DFT results

With PET-OMat-S (machine-learned potential), we obtain for In<sub>7</sub>As<sub>6</sub>Sb (space group R3m) a bulk modulus B of 47 GPa.